Calculated properties

Task: estimate the DFT (r2SCAN) result for ordered Zr<sub>0.25</sub>Ti<sub>0.75</sub>(11-21) (space group No. 194).
Answer: surface formation energy 2.11 J m⁻²

Q: What does DFT (r2SCAN) give for the platinum zinc antimonide Pt<sub>9</sub>Zn<sub>2</sub>Sb (space group No. 123)?
A: The shear elastic modulus is 73 GPa and the Young's modulus of elasticity is 198 GPa.

Task: estimate the the study of doping limits (r²SCAN+rVV10, against HSE06's band edges) result for HgCd<sub>2</sub>SeS<sub>2</sub> (space group No. 36).
Answer: CBM energy minus n-type Fermi-level pinning energy -0.51 eV and p-type doping limit relative to the valence band maximum 0.09 eV

Task: estimate the DFT (PBEsol) result for a single iridium impurity atom in nickel platinum silicide Ni<sub>7</sub>PtSi<sub>8</sub> (space group No. 2).
Answer: Ir solution enthalpy -1.46 eV, solution enthalpy ΔH<sub>sol</sub> of Ir at the solid solubility limit 0.05 eV and misfit volume of Ir -1.3 Å3